Computed values

1. TiZrC (R3m): DFT-r2SCAN formation enthalpy -0.69 eV/atom
2. Bi2P4O13 (C2/c): DFT-HSE06 formation enthalpy -2.06 eV/atom
3. ordered MgGa1.875Al0.125SiAs4 (I-4): r2SCANh formation enthalpy -0.45 eV/atom
4. CaSiO3 (Imma): DFT-HSE06 formation enthalpy -2.91 eV/atom; vs experiment: CaSiO3 (wollastonite, P-1): formation enthalpy -1567.3 kJ/mol, or -3.2488 eV/atom (298 K)
5. ZrNb2C (Cmmm): r2SCAN+rVV10 formation enthalpy -0.45 eV/atom
6. Sr6Si2O (P21/c): DFT-r2SCAN formation enthalpy -0.91 eV/atom
7. Zn3AuTh2 (Fmmm): DFT-r2SCAN formation enthalpy -0.45 eV/atom
8. LaV47N24 (Cm): DFT-r2SCAN formation enthalpy -1.02 eV/atom
9. Lu2NiMnO6 (P21/c): r2SCAN+U formation enthalpy -2.84 eV/atom
10. ordered HgSe0.25S0.75 (P-43m): DFT-r2SCAN formation enthalpy -0.22 eV/atom
11. In2SrAs2 (P63/mmc): DFT-r2SCAN formation enthalpy -0.81 eV/atom
12. pre-perovskite lead titanate: r2SCAN+U formation enthalpy -2.54 eV/atom; vs experiment: PbTiO3 (macedonite, P4mm): formation enthalpy -1198.7 kJ/mol (298.15 K)
13. Nb16Bi15LuO64 (P1): DFT-r2SCAN formation enthalpy -2.36 eV/atom
14. Sc2SiP (Cmcm): r2SCAN+rVV10 formation enthalpy -1.28 eV/atom
15. Ti2MoIn (P4/mmm): DFT-r2SCAN formation enthalpy -0.29 eV/atom
16. Zn12Zr12P (F-43m), no spin: DFT-r2SCAN formation enthalpy -0.37 eV/atom
17. GaSiSe3 (P-31m): r2SCAN+rVV10 formation enthalpy -0.52 eV/atom
18. Bi4As2Se3 (P-3m1): HSE06+D3 formation enthalpy -0.20 eV/atom
19. CaBaSi (Pnma): r2SCAN+rVV10 formation enthalpy -0.55 eV/atom
20. Ba6Ir (Pnma): DFT-r2SCAN formation enthalpy -0.19 eV/atom
21. Zn3Pd4Y2 (Cmce): DFT-r2SCAN formation enthalpy -0.76 eV/atom
22. ordered Cd0.6Zn0.4Te0.2Se0.8 (Imm2): DFT-r2SCAN formation enthalpy -0.73 eV/atom
23. Sn3AgSe4 (Cmmm): r2SCAN+rVV10 formation enthalpy -0.38 eV/atom
24. Sc4Te3S2 (C2/m): DFT-r2SCAN formation enthalpy -1.67 eV/atom